Calculated properties

Task: estimate the r²SCAN result for YCuGe [P63/mmc] (no spin).
Answer: incompressibility 96 GPa